DFT results

| Compound | Space group | Case | Functional | Remark | Work function φ [eV] |
|---|---|---|---|---|---|
| Hf6Fe5Co | Immm | (001) surface, 13.2 Å film | r2SCAN meta-GGA | doubtful | 4.51 |
| Mg3RhCu2 | P4/mmm | (110) surface, 6.6 Å film | DFT (PBEsol) | - | 4.12 |
| (110) cubic AlMnRuTi surface | F-43m, no. 216 | thickness t = 8.4 Å | WC | - | 4.39 |
| TiNb2Ga2 | - | (100) film, about 14 Å thick (on the ordered crystal's own axes), with Ge for the outermost Ga | DFT (PBEsol) | - | 4.14 |
| (11-20) rhombohedral CGaZr2 surface | R-3m, no. 166 | thickness t = 9.9 Å | r2SCAN meta-GGA | - | 3.20 |
| (100) triclinic Ni4Pt7 surface | P-1, no. 2 | thickness t = 4.5 Å | PBEsol+SOC | - | 5.52 |
| (100) tetragonal Au2EuGe2 surface | I4/mmm, no. 139 | thickness t = 8.8 Å | DFT (PBEsol) | - | 4.24 |
| (110) half-Heusler RuSbZr surface | - | thickness t = 19.9 Å | HSE06 hybrid DFT | - | 3.89 |
| Ti2VC | P63/mmc | (11-20) surface, 4.4 Å film | r2SCAN+rVV10 | - | 3.52 |
| Zr4NiGe | I422 | (100) surface, 9.7 Å film | DFT (PBEsol) | - | 3.15 |
| Te4W3 | - | thin film exposing the (10-11) face, ca. 14 Å thick | HSE12s | - | 4.96 |
| (010) β-CO2Rb surface | - | thickness t = 16.9 Å | HSE06 hybrid DFT | doubtful | 3.95 |